formula & space group & case & method & remark & result \\
\hline
intermetallic Mg$_2$Ni$_3$In$_3$ & P6$_3$/mcm, #193 & Cd-for-In substitution (Cd$_{\mathrm{In}}$), on 1 of 12 sublattice sites & HSE & doubtful: it includes the strain energy of another functional's geometry & substitution energy 0.5 eV \\
Ca2Ag & I4/mcm & (101) surface, 12.2 Å film & r²SCAN+SOC & doubtful & density of states within about 0.2 eV of the Fermi level 0.763 states/eV per atom \\
ordered Hf$_{0.5}$Ti$_{0.5}$Pd$_2$Al(11-20) slab & P-6m2, #187 & t$_{film}$ = 10.6 Å & rev-vdW-DF2 & doubtful: it includes the strain energy of another functional's geometry & surface energy 1.9 J/m2 \\
intermetallic SrAuGa$_2$Sn & Imm2, #44 & - & PET-MAD-S 1.6 (machine-learned potential) & - & formation energy -0.5 eV/atom \\
intermetallic LuCuIn(10-10) slab & P-62m, #189 & t$_{film}$ = 18.9 Å & r²SCAN & - & work function 3.6 eV \\
Cu$_2$LiSSe$_3$Ta & Cm, #8 & - & G0W0+BSE & - & binding energy of the lowest direct exciton 0.613 eV \\
α′-Ag$_3$In & - & Li-for-In substitution (Li$_{\mathrm{In}}$), on 1 of 8 sublattice sites & GGA-PBEsol & doubtful & substitution energy -0.6 eV \\
ordered TiIn$_{0.8}$Ga$_{0.2}$ & P4/mmm, #123 & - & SevenNet-0 (machine-learned potential) & without LO-TO splitting & highest zone-center phonon frequency 236 cm-1 \\
HfPdAgIn & F-43m & - & vdW-DF & - & density of states within about 0.4 eV of the Fermi level 0.402 states/eV per atom \\
intermetallic BaNiCu$_2$(11-20) slab & R3m, #160 & t$_{film}$ = 6.3 Å & HSE & - & theoretical band gap 0.0 eV \\
ordered In$_{0.8}$Al$_{0.2}$P$_{0.6}$As$_{0.4}$ & Imm2, #44 & neutral P vacancy (V$_{\mathrm{P}}$) (next to 2 Al and 2 In), 30-atom supercell & GGA-PBEsol & doubtful: it relaxed to a cell whose proportions differ from the given one's by over 8% & net spin moment of the cell 0.556 μB; largest spin moment on one atom 0.075 μB \\
BrCa$_2$FeO$_3$ & P4/nmm, #129 & - & r²SCAN+D3(BJ) & not the ground state & net magnetic moment 0.7 μB/atom \\
ordered Ti$_2$ZnAl$_{1.5}$Ga$_{1.5}$ & Cm, #8 & - & LDA & - & density of states within about 0.4 eV of the Fermi level 0.475 states/eV per atom \\
copper bismuth sulfide (Cu$_3$BiS$_4$) & P-43m, #215 & - & r²SCAN & - & density of states within about 0.4 eV of the Fermi level 0.590 states/eV per atom \\
yttrium nickel silicide (YNi$_3$Si$_3$) & I4/mmm, #139 & neutral Ni vacancy (V$_{\mathrm{Ni}}$) (5-fold site), supercell size: 28 atoms, reference: pure elements & MACE-MPA-0 (machine-learned potential) & - & formation energy 1.9 eV \\
strontium titanium tantalum oxide (Sr$_2$TiTaO$_6$) & Fm-3m, #225 & neutral Ti-on-Ta antisite (Ti$_{\mathrm{Ta}}$), 40-atom supercell & r²SCAN & - & mean outward shift of the defect site's first shell of neighbours 0.005 Å; largest shift of a host atom 0.075 Å \\